r²SCAN+rVV10 predicts that YBi₂O₄Br (P4/mmm) has a shear modulus G of 45 GPa and an elastic modulus of 114 GPa.

r²SCAN+rVV10 predicts that TiZn4 (Imma) has a shear modulus G of 51 GPa and an elastic modulus of 133 GPa.

r²SCAN predicts that ordered CuIn₀.₅Ga₀.₅Te₂ (I4̄) has a shear modulus G of 25 GPa and an elastic modulus of 64 GPa.

r²SCAN gives BaFe₂As₂ (I4/mmm) a shear modulus G of 36 GPa and an elastic modulus of 90 GPa.

r²SCAN gives MnP-type PtGe (Pnma) a shear modulus G of 63 GPa and an elastic modulus of 167 GPa.

r²SCAN gives ScMnPt₂ (P4/mmm) a shear modulus G of 71 GPa and an elastic modulus of 185 GPa.

r²SCAN gives Tm2ZnS4 (Pnma) a shear modulus G of 33 GPa and an elastic modulus of 87 GPa.

r²SCAN+rVV10 gives Ag₂AsSe₃ (Imm2) a shear modulus G of 7 GPa and an elastic modulus of 20 GPa.